Simulation summary

## Ruddlesden-Popper Ba2O4Sn (I4/mmm)
HSE06 results
calculated E_gap: 4.37 eV

## Na3HSe (Pm-3m)
r²SCAN results
mh* along the heaviest direction: 1.19 m_e
energy separation between the highest and second-highest valence bands at the VBM k-point: 1.64 eV
minimum energy separation to the next conduction band for states near the CBM: 2.68 eV
smallest separation ΔE_min to the next band for near-edge hole states: 0.54 eV
valence-band complexity factor: 8.9

## CaIn2Te4 (I-42m)
r²SCAN+rVV10 results
mh* along the heaviest direction: 3.76 m_e
energy separation between the highest and second-highest valence bands at the VBM k-point: 0.54 eV
minimum energy separation to the next conduction band for states near the CBM: 1.11 eV
smallest separation ΔE_min to the next band for near-edge hole states: 0.00 eV

## ordered Ga0.75Al0.25N (Pmm2)
r²SCAN results
electron effective mass: 0.23 m_e

## AgHfInS4 (Imma), temperature: 300
Boltzmann equation in PET-MAD, on a structure that the potential relaxed and DFT didn't results
average κL at room temperature (MLIP, BTE): 1.42 W/mK
maximum directional lattice thermal conductivity κ_lat at room temperature (BTE with MLIP force constants): 1.82 W/mK
lowest principal lattice thermal conductivity (LTC) at room temperature from a phonon BTE calculation with a machine learning potential (MLP): 1.08 W/mK
highest-to-lowest directional ratio of lattice thermal conductivity κl at room temperature obtained by solving the BTE with a machine learning potential (MLP): 1.69
mean phonon thermal conductivity κph at room temperature for isotopically pure material (Boltzmann transport, machine-learned force field): 1.43 W/mK
MLIP-predicted mean relative line width of the phonon modes at room temperature from the Peierls-Boltzmann equation: 4.4 %

## B3CMg2 (P-6m2)
r²SCAN results
volume: 8.9 Å3/atom

## Cl4CuIn (I-4)
rev-vdW-DF2 results
ρ_calc: 3.41 g/cm³
energy above the convex hull of competing phases: 57 meV/atom

## Sc2Pt2SnTe (P-4m2)
r²SCAN results
mh* along the heaviest direction: 0.50 m_e
energy separation between the highest and second-highest valence bands at the VBM k-point: 0.00 eV
minimum energy separation to the next conduction band for states near the CBM: 0.05 eV
smallest separation ΔE_min to the next band for near-edge hole states: 0.00 eV
direction-averaged effective mass of electrons or holes, whichever is heavier (r2SCAN): 0.80 m_e
electron–hole directional contrast (r2SCAN): 8.5

## CuLi4O5Sb (C2/m)
DD-r²SCANH with spin-orbit coupling results
calculated E_gap: 4.59 eV

## ordered RbTa0.5Nb0.5O3 (C2/m)
r²SCAN results
magnetization M: 0.00 Bohr magnetons per atom

## Cl5Li2Pd (C2/m)
r²SCAN+rVV10 results
ρ_calc: 3.05 g/cm³
atomization energy per atom: 3.16 eV/atom
DOS at the Fermi level: 0.07 per eV per atom

## ordered Y2Se1.5S1.5 (R32)
r²SCAN results
magnetization M: 0.00 Bohr magnetons per atom

## AlReSi (Ibam)
r²SCAN+rVV10 results
electron density-of-states effective mass: 1.35 m_e
electron effective mass in the lightest direction: 0.33 m_e
effective electron mass mn* in the direction of largest mass: 0.86 m_e
energy separation to the next conduction band at the CBM: 1.48 eV
density of states effective mass of holes mdh: 0.66 m_e
lowest hole effective mass in any crystal direction: 0.20 m_e

## CuF6Nb (R-3)
r²SCAN+D4 results
formation energy per atom: -2.83 eV/atom

## LiInSeS (Pmm2)
HSE06 results
volume: 24.4 Å3/atom

## F4Sb (Cm)
r²SCAN+D4 results
formation energy per atom: -2.40 eV/atom